{"compound": "first transition state in the aqueous cleavage of the Si-N bond of Si(NHSiH3)3-NH2 (a cluster model of silicon nitride) by acid hydrolysis with H3O⁺", "system": "3 further explicit waters, etchant at 1 mol/L, associative path; at this point: Si-O forms", "method": "ωB97M-V/SMD//B3LYP-D4", "Wiberg bond index of the Si–N bond to the leaving group": 0.49, "IAO partial charge of the central Si [e]": 1.73, "IAO-derived partial atomic charge on the N being displaced [e]": -0.76, "bond order (Wiberg) of the nascent Si–O bond": 0.21}
{"compound": "amorphous phase of InGaZnO4 (3 K/ps quench)", "system": "In atom (neighbours O at 2.05, 2.10, 2.14, 2.25 and 2.29 Å; H at 1.97 Å; nearest metal Ga at 2.96 Å; 1.97 Å from the defect) at an O vacancy holding two H (charge 0; as two H on metals; the missing O was bonded to 3 In and 1 Zn; nearest metals Zn at 1.9 Å, In at 2.2 Å, In at 2.2 Å, In at 2.3 Å and Ga at 3.1 Å)", "method": "HSE06 ΔSCF on r2SCAN geometries", "remark": "not checked against measurements; a learned potential made the glass", "E_B(In 3d) − ⟨E_B(In 3d, defect-free film)⟩ [eV]": -0.32}
{"compound": "AlH2I adsorbed on the Al/Rh-terminated RhAl(110) surface", "method": "RPBE//rev-vdW-DF2", "remark": "the same calculation in rev-vdW-DF2 missed its lab check; a bond is so stretched that an adsorbate may be little more than its pieces; some starts fell apart, so it may be short-lived", "binding energy to the surface (negative if bound) [eV]": -2.61, "E_f [reference phases: Al(s), HI(g), H2(g)] [eV]": -2.73}
{"compound": "3C-SiC", "system": "substitutional palladium impurity at the carbon site", "method": "DD-RSH-CAM", "d_NN(Pd–Si) at q = +2 [Å]": 2.22, "Δr(Pd) from the lattice site, q = +2 [Å]": 0.00, "d_NN(Pd–Si) at q = +1 [Å]": 2.25, "Δr(Pd) from the lattice site, q = +1 [Å]": 0.39, "d_NN(Pd–Si) at q = 0 [Å]": 2.26, "Δr(Pd) from the lattice site, q = 0 [Å]": 0.47}